DFT results

* monoclinic MgAmSi2O6 (C2/c): r2SCAN maximum integrated spin magnetization within an atomic sphere 6.30 μ_B
* monoclinic NiCoMnTe3 (P21/m): r2SCAN+rVV10 maximum integrated spin magnetization within an atomic sphere 3.82 μ_B
* rhombohedral Y3Fe8Al (R3m): r2SCAN maximum integrated spin magnetization within an atomic sphere 2.69 μ_B
* Rh2CrAl (P4/mmm): r2SCAN maximum integrated spin magnetization within an atomic sphere 3.06 μ_B
* Mn2FeRu (I4/mmm): r2SCAN maximum integrated spin magnetization within an atomic sphere 3.43 μ_B
* V5Ga2Si (I4/mcm): r2SCAN maximum integrated spin magnetization within an atomic sphere 1.52 μ_B
* triclinic MnPO3F·2H2O (P-1): r2SCAN+U+rVV10 maximum integrated spin magnetization within an atomic sphere 4.28 μ_B
* purpurite (manganese(III) phosphate): r2SCAN+U maximum integrated spin magnetization within an atomic sphere 3.30 μ_B, min E(other magnetic orders) − min E(altermagnetic orders) -2.2 meV per magnetic atom
* monoclinic CoAl2Cl8 (cobalt(II) tetrachloroaluminate) (C2/c): r2SCAN+U+rVV10 maximum integrated spin magnetization within an atomic sphere 2.68 μ_B
* rhombohedral KLi6IrO6 (R-3m): r2SCAN maximum integrated spin magnetization within an atomic sphere 0.89 μ_B
* LaFe2Al3 (Cmcm): r2SCAN maximum integrated spin magnetization within an atomic sphere 2.40 μ_B, min E(other magnetic orders) − min E(altermagnetic orders) -352 meV per magnetic atom
* monoclinic NH4Co(HCO2)Cl2 (C2/c): r2SCAN+U+rVV10 maximum integrated spin magnetization within an atomic sphere 2.59 μ_B, mean spin-splitting energy over the uppermost 1 eV of the occupied bands 0.029 eV, splitting between spin-up and spin-down bands averaged over the bottom 1 eV of empty states 0.016 eV, min E(other magnetic orders) − min E(altermagnetic orders) 0.0 meV per magnetic atom
* Cs2Ce2USe6 (C2/m): r2SCAN+rVV10 maximum integrated spin magnetization within an atomic sphere 2.00 μ_B
* Fe5(PO4)4 (P-1): r2SCAN+U maximum integrated spin magnetization within an atomic sphere 4.01 μ_B
* rhombohedral CaFe2O(BO3)2 (R32): r2SCAN+U maximum integrated spin magnetization within an atomic sphere 3.68 μ_B, min E(other magnetic orders) − min E(altermagnetic orders) -3.2 meV per magnetic atom
* monoclinic Li2NiMn2TiO8 (C2/m): r2SCAN+U maximum integrated spin magnetization within an atomic sphere 2.64 μ_B